First-principles data

We ran r2SCAN meta-GGA on orthorhombic AgTaS$_{3}$ (Cmcm, No. 63) and found that its density of states at the Fermi level is 0.012 per eV per atom.
When monoclinic Ti$_{3}$Ni$_{2}$Ir$_{2}$ (C2/m, No. 12) is calculated with r2SCAN meta-GGA (remark: metallic, and in good metals electrons carry most of the heat), the bulk-to-shear modulus ratio is 2.99, the longitudinal sound velocity v$_{L}$ is 5.23 km s⁻¹, the transverse wave speed c$_{T}$ is 2.51 km s⁻¹, the v$_{m}$ is 2.83 km s⁻¹, the Debye temperature is 351 K and the κ$_{ph}$,min is 0.99 W/m-K.